single molybdenum adatom on Cu(111) whose surface layer is a quarter Ir by r²SCAN+rVV10 (remark: this method missed its lab check on metal adatoms; the added element's arrangement is assumed; one such structure, met by chance) → atomic adsorption energy with respect to the isolated atom, once incorporated into or reconstructing the surface -3.451 eV
a single Ni adatom on Si(100)-(2×1), with one H on each dimer atom by r²SCAN+rVV10 (remark: this method missed its lab check on metal adatoms; one such structure, met by chance) → atomic adsorption energy with respect to the isolated atom, once incorporated into or reconstructing the surface -4.179 eV